Calculated properties

formula, symmetry, system, functional, calculated electronic band gap [eV], measured
TiWSe4, P2/m, -, DFT-HSE06, 0.00, -
AgGaSe2, P-4m2, -, r2SCAN+D4, 0.36, AgGaSe2 (I-42d): band gap = 1.83 eV
TiW2Al6, C222, -, OFR2, 0.00, -
Ba2HfTaO6, P4/mmm, +1% biaxial strain in the (110) plane, BEEF-vdW, 0.00, -